Simulation summary

1. a-SiO2 with one OH per six Si and one extra In atom, charge +3, Fermi level at mid-gap, mean over cells' lowest sites: DD-PBE0 on r2SCAN geometries (remark: not checked against measurements; the glass is a bond-switching model; the glass settled further in some cells) solution energy referenced to the isolated In atom 1.66 eV
2. excess K atom in non-crystalline InGaZnO4, charge +1, Fermi level at mid-gap, mean over cells' lowest sites: PBEsol on r2SCAN geometries (remark: not checked against measurements; a learned potential made the glass) formation energy with μ_K = E(bulk K) -2.63 eV, solution energy referenced to the isolated K atom -3.56 eV
3. Ti2AlN (P63/mmc), Co on Al's site: optB86b-vdW on r2SCAN geometries (remark: not checked against measurements) dissolution energy of Co with elemental bulk Co and Al as reference states 1.21 eV
4. hydrogenated amorphous carbon (a-C:H) with 36% H (modelled as C96H54), one CH4 molecule, at one cell's lowest site, centred 2.63 Å from the nearest atom of the undisturbed glass, closest contact H to H 2.10 Å: r2SCAN+rVV10 (remark: not checked against measurements; the glass is a bond-switching model) solution energy E_sol (gas-phase reference, negative = bound) -0.31 eV, solution-energy zero-point correction ΔE_ZPE 0.05 eV
5. Al1 Mo3 (Pm-3n, No. 223), H_{i} defect, most stable site, H taken from H2 gas: r2SCAN+rVV10 on rescaled r2SCAN geometries (remark: not checked against measurements) solution energy without ZPE correction 0.45 eV, impurity solution energy after r2SCAN zero-point correction 0.53 eV
6. Ni1 Si1 (Pnma, No. 62), Mo_{Ni} defect, rich limits set by the pure elements or spontaneous vacancies, ignoring other compounds: RPBE on r2SCAN geometries (remark: not checked against measurements) solution energy of Mo under Ni-rich conditions, relative to bulk Mo 1.30 eV, solution energy of Mo under Si-rich conditions, relative to bulk Mo 0.37 eV
7. bridged organosilica glass (SiCOH) with 25% CH2 and 75% O bridges (simulated as Si32C16O48H32), one HCl molecule, at one cell's lowest site, centred 2.78 Å from the nearest atom of the undisturbed glass, closest contact H to O 1.92 Å: r2SCAN on r2SCAN+rVV10 geometries (remark: not checked against measurements; the glass is a bond-switching model) solution energy E_sol (gas-phase reference, negative = bound) -0.27 eV
8. excess Ag atom in non-crystalline Hf41Si11N48, relaxed from the largest voids, mean over sites: RPBE on r2SCAN geometries (remark: not checked against measurements; a learned potential made the glass) formation energy with μ_Ag = E(bulk Ag) 1.16 eV
9. excess Ru atom in non-crystalline Ta3N5, charge +2, Fermi level at mid-gap, mean over cells' lowest sites: r²SCAN (remark: not checked against measurements; a learned potential made the glass; the glass settled further in some cells) formation energy with μ_Ru = E(bulk Ru) -0.47 eV, solution energy referenced to the isolated Ru atom -6.74 eV
10. excess Li atom in non-crystalline Al2SiO5, charge 0, mean over cells' lowest sites: PBEsol on r2SCAN geometries (remark: not checked against measurements; a learned potential made the glass; charge or spin leaves the guest in some cells) formation energy with μ_Li = E(bulk Li) -0.61 eV, solution energy referenced to the isolated Li atom -2.29 eV
11. excess Mg atom in non-crystalline Ti42Si8N50, relaxed from the largest voids, mean over sites: r²SCAN (remark: not checked against measurements; a learned potential made the glass) formation energy with μ_Mg = E(bulk Mg) -0.55 eV
12. silicon-rich hydrogenated amorphous silicon nitride (SiN:H) with 13% H (modelled as Si52N56H16), one H2O molecule, at one cell's lowest site, centred 2.32 Å from the nearest atom of the undisturbed glass, closest contact H to N 1.83 Å: rev-vdW-DF2 on r2SCAN+rVV10 geometries (remark: not checked against measurements; the glass is a bond-switching model; for the intact gas, which may also react with the glass) solution energy E_sol (gas-phase reference, negative = bound) -0.54 eV
13. Co1 Si1 (P2_13, No. 198), O bound to the Si vacancy, O next to 1 Si and 3 Co, including the vacancy's formation, O taken from H2O with release of H2, removed Si referred to the pure element: r²SCAN (remark: not checked against measurements) solution energy without ZPE correction 4.37 eV, heat of solution with zero-point correction 4.15 eV
14. Al3 Sc1 (Pm-3m, No. 221), Fe_{Al} defect: PBEsol on r2SCAN geometries (remark: not checked against measurements) dissolution energy of Fe with elemental bulk Fe and Al as reference states 0.47 eV
15. an extra Mg atom in amorphous SiO2 with one OH group to six Si, charge 0, mean over cells' lowest sites: r2SCAN+rVV10 on r2SCAN geometries (remark: not checked against measurements; the glass is a bond-switching model) formation energy with μ_Mg = E(bulk Mg) -0.89 eV, solution energy referenced to the isolated Mg atom -2.70 eV
16. interstitial Cd impurity in hydrogenated silicon nitride dielectric (amorphous SiN:H, [H] = 20 at.%), charge +2, Fermi level at mid-gap, mean over cells' lowest sites: r2SCAN+rVV10 on r2SCAN geometries (remark: not checked against measurements; the glass is a bond-switching model) formation energy with μ_Cd = E(bulk Cd) 2.34 eV, solution energy referenced to the isolated Cd atom 1.01 eV
17. Al1 Ni1 (Pm-3m, No. 221), Ag_{Al} defect, rich limits set by the pure elements or spontaneous vacancies, ignoring other compounds: r²SCAN (remark: not checked against measurements) solution energy of Ag under Ni-rich conditions, relative to bulk Ag 0.61 eV, solution energy of Ag under Al-rich conditions, relative to bulk Ag 1.67 eV
18. Ta2N (P-31m), Si on Ta's site, rich limits set by the pure elements or spontaneous vacancies, ignoring other compounds: r²SCAN (remark: not checked against measurements) solution energy of Si under Ta-rich conditions, relative to bulk Si 3.14 eV, solution energy of Si under N-rich conditions, relative to bulk Si 1.60 eV
19. C1 Mo2 (Pbcn, No. 60), W_{Mo} defect, rich limits set by the pure elements or spontaneous vacancies, ignoring other compounds: optB86b-vdW on r2SCAN geometries (remark: not checked against measurements) solution energy of W under Mo-rich conditions, relative to bulk W 0.11 eV, solution energy of W under C-rich conditions, relative to bulk W -0.17 eV
20. Ir1 Si1 (Pnma, No. 62), N_{i} defect, most stable site, N next to 1 Si and 3 Ir, N taken from NH3 with release of H2: PBEsol on rescaled r2SCAN geometries (remark: not checked against measurements) solution energy without ZPE correction 2.88 eV, impurity solution energy after r2SCAN zero-point correction 2.49 eV
21. low-density amorphous SiO2, one Cl2 molecule, at one cell's lowest site, centred 3.13 Å from the nearest atom of the undisturbed glass, closest contact Cl to O 3.14 Å: PBE0-D3(BJ) on r2SCAN+rVV10 geometries (remark: not checked against measurements; the glass is a bond-switching model) solution energy E_sol (gas-phase reference, negative = bound) -0.52 eV
22. organosilicate glass (SiCOH) with CH3/Si = 1/3 (Si30C10O55H30 model), one Kr atom, at one cell's lowest site, centred 3.22 Å from the nearest atom of the undisturbed glass, closest contact Kr to H 3.28 Å: PBE0-D3(BJ) on r2SCAN+rVV10 geometries (remark: not checked against measurements; the glass is a bond-switching model) solution energy E_sol (gas-phase reference, negative = bound) -0.33 eV
23. amorphous Y2O3, one H2O molecule, at one cell's lowest site, centred 2.11 Å from the nearest atom of the undisturbed glass, closest contact H to O 1.58 Å: r2SCAN on r2SCAN+rVV10 geometries (remark: not checked against measurements; a learned potential made the glass; bonds of the glass change; for the intact gas, which may also react with the glass) solution energy E_sol (gas-phase reference, negative = bound) -0.38 eV
24. Si22C22O33H66 supercell representing low-k OSG (SiCOH) with one terminal methyl per Si, one He atom, at one cell's lowest site, centred 2.73 Å from the nearest atom of the undisturbed glass, closest contact He to H 2.74 Å: r2SCAN+rVV10 (remark: not checked against measurements; the glass is a bond-switching model) solution energy E_sol (gas-phase reference, negative = bound) -0.03 eV, solution-energy zero-point correction ΔE_ZPE 0.01 eV